DFT results

formula & symmetry & case & method & lowest Γ-point phonon frequency excluding acoustic modes (imaginary reported as negative) [1/cm] \\
\hline
Ge3 S4 Sn1 & #6 & (001)-plane biaxial strain: -2.4% & rVV10 & 38.35 \\